Simulation summary

Compound & Space group & Case & Method & Result & lab value \\
\hline
LaYSc₂O₆ & P3̄m1 & biaxially strained by +3% in the (101̄0) plane & PBE & volume 15.0 Å³ per atom & - \\
IrPtAl₂ & P4/mmm & biaxially strained by +1% in the (001) plane & PBEsol & density of states within about 0.2 eV of the Fermi level 0.259 states/eV per atom; mean Fermi velocity 7.934 10⁵ m/s & - \\
MgZnO₂ & R3̄m & uniaxial [0001] strain of -1.5% & PBEsol & lattice constant a 3.018 Å; lattice constant c 14.40 Å; density 5.336 g/cm³; mean distance to the nearest neighbour 2.106 Å; shortest distance from O to its first shell of neighbours 2.097 Å; longest distance from O to its first shell of neighbours 2.135 Å & - \\
Sn₅Ge₃ & Cm & Cm chemical order, 38% hetero-pairs & MACE-MPA-0 (machine-learned potential) & energy of formation 0.06 eV per atom & - \\
CrSi2 & Fm-3m & - & PBE & energy of formation 0.18 eV per atom & CrSi2 (P6222): formation enthalpy -80 kJ/mol (298 K) \\
Hg₄SSeTe₂ & R3m & - & PBEsol & energy of formation -0.14 eV per atom & - \\
Pt₃CoNi₈ & Pmmm & - & PET-OMat-S (machine-learned potential) & energy of formation -0.07 eV per atom & - \\
Hf8Al2C3N3 & P-3m1 & - & PBE & density of states within about 0.4 eV of the Fermi level 0.336 states/eV per atom & - \\